First-principles data

compound  space group  system  theory  result
Cd3Pb3S2Te4  P4mm  -  LDA (VWN)  average DOS within approximately ±0.4 eV of the Fermi level 0.277 states/eV per atom
ordered Ta0.5Nb0.5Zn2Tl  P4/mmm  -  OFR2  average DOS within approximately ±0.4 eV of the Fermi level 0.300 states/eV per atom
Mn3GeSn2  P6/mmm  collinear AFM, moments changing sign from one (0001) plane to the next  PBEsol+SOC  average DOS within approximately ±0.4 eV of the Fermi level 0.787 states/eV per atom; largest on-site spin moment 2.436 μB; maximum absolute local orbital moment 0.023 μB
ordered CuCo2Sn0.75Si0.25  R-3m  -  DFT-r2SCAN  average DOS within approximately ±0.4 eV of the Fermi level 0.918 states/eV per atom; spin polarization around the Fermi energy -54.20 %; largest on-site spin moment 1.157 μB
Pd4Zr2HfAs4  Pm  -  v2-sregTM  average DOS within approximately ±0.4 eV of the Fermi level 0.233 states/eV per atom
Pt2Sn2TiSe10  C2/m  under 3 GPa pressure  rev-vdW-DF2  average DOS within approximately ±0.4 eV of the Fermi level 0.286 states/eV per atom
Ge3Sc2Se2Te4  R3m  -  r2SCAN+rVV10  average DOS within approximately ±0.4 eV of the Fermi level 0.190 states/eV per atom
Ni8IrTa2  C2/m  (001) in-plane biaxial strain of +1.5%, no out-of-plane cell relaxation  r2SCAN+rVV10  average DOS within approximately ±0.4 eV of the Fermi level 1.014 states/eV per atom
VMo3Se3Te5  P3m1  under 1.5 GPa pressure  DFT-HSE06  average DOS within approximately ±0.4 eV of the Fermi level 0.057 states/eV per atom; spin polarization around the Fermi energy 24.63 %; largest on-site spin moment 1.366 μB
HfTi2PdNi3P4  Pm  +2% biaxial strain in the (001) plane  AM05  average DOS within approximately ±0.4 eV of the Fermi level 0.406 states/eV per atom
VW3S7Te  P3m1  non-spin-polarized  DFT-PBEsol  average DOS within approximately ±0.4 eV of the Fermi level 0.262 states/eV per atom
ordered W0.75Mo0.25Ge0.5Si1.5  Pm  uniaxial strain ε = +1% along [010]  DFT-PBEsol  average DOS within approximately ±0.4 eV of the Fermi level 0.159 states/eV per atom; strain energy 1.781 meV per atom; axial stress under uniaxial loading (tensile positive) 4.285 GPa